{"compound": "Ti8Al2C3N3", "space_group": "P3m1", "method": "DFT (PBEsol)", "bulk modulus B_0 [GPa]": 195}
{"compound": "Cs4Sn3PbBr12 (cesium tin lead bromide)", "space_group": "I4/m", "method": "MACE-MPA-0 (machine-learned potential)", "bulk modulus B_0 [GPa]": 17}
{"compound": "Tl2HgSe2", "space_group": "Pbam", "method": "DFT (PBEsol)", "bulk modulus B_0 [GPa]": 19}
{"compound": "EuAuZn2Ge (europium gold zinc germanide)", "space_group": "Fmm2", "method": "MACE-MPA-0 (machine-learned potential)", "bulk modulus B_0 [GPa]": 67}